## amorphous indium gallium oxide with an atomic In:Ga ratio of 1:1, In atom (bonded to 6 O; 2.80 Å from the defect) at an O vacancy with one H 3.2 Å away (charge -1; as H on metal; the missing O was bonded to 3 In and 1 Ga; the metals nearest to the vacant site are Ga at 1.7 Å, In at 1.8 Å, In at 2.5 Å, Ga at 3.6 Å and Ga at 3.7 Å)
HSE06 on r2SCAN geometries results
remark: such values missed their lab check, which had only other elements; a learned potential made the glass; metals trap two of the electrons, and in HSE06 such forms are almost never as stable as charge +1
C_Q (e²qQ/h) of ¹¹⁵In: -185 MHz

## SiH4(ads) → SiH3(ads) + H(ads) on Ir(211) with 1.6 nm⁻² of preadsorbed hexafluoroacetylacetonate, 1.82 nm² cell, hfac: hexafluoroacetylacetonate
harmonic transition-state theory on RPBE//rev-vdW-DF2 results
remark: it may split as it lands; the saddle is mainly another motion than the bond's breaking; may be too fast, as any rise to the separated fragments isn't counted; a reactant or product has no intact minimum; the reactant is unbound in this method, so this means little
log10(k1/s⁻¹), forward step, T = 200 °C: 3.0
log10(k1/s⁻¹), forward step, T = 300 °C: 4.3
log10(k1/s⁻¹), forward step, T = 400 °C: 5.3

## solution-phase exchange [Ge(OH)5]⁻ + C9H7NO ⇄ [Ge(C9H6NO)(OH)4]⁻ + H2O (solvent: water), ligand, in any protonation state: 8-hydroxyquinolinate
ωB97M-V/C-PCM//B3LYP-D4 with no outer waters results
remark: not checked against measurements, and ωB97M-V/SMD's mean absolute error on binding constants is 9.3 log units
log_10 K (25 °C): 2.5

## Rh(PF3)* on Si-terminated RhSi(011) (MnP prototype, b < a < c) at a preadsorbed Si coverage of 12.6 nm⁻², slab cell with a surface area of 1.58 nm²
rev-vdW-DF2 results
remark: the search may have missed a lower arrangement of the layer
net charge of the adsorbed species by Bader analysis: -0.56 e
ΔΦ_ads: 0.10 eV
wavenumber of the stiffest harmonic adsorbate mode: 818 1/cm